We ran DFT (r2SCAN) on the recoil ejection of Si from the surface of p(2×2)-reconstructed clean Si(100) with buckled dimers (kick 25° from the outward normal at a random open azimuth to the Si atom, which has 3 Si-Si bonds to the surface and is outermost, 1.18 nm² cell at 0 K) and found that its mean length of its Si-Si bonds to the surface (before the kick) is 2.37 Å.